Compound  Case  Functional  Remark  BE(O 1s) relative to E_vac of the surface prior to adsorption (single-line experimental calibration) [eV]  O 1s chemical shift referenced to the substrate's own O 1s line [eV]
bare monoclinic-phase HfO2 (-111) substrate  surface O atom (bonded to 2 Hf, and to Si of the adsorbate; level with the adsorbate-free surface's top heavy atom) beside intact adsorbed SiF4, adsorbate coverage of 0.76 per nm²  PBEsol ΔSCF on r2SCAN+rVV10 geometries  its lab check passed, but had no case like this; at best metastable, as a reacted form is lower  536.43  0.78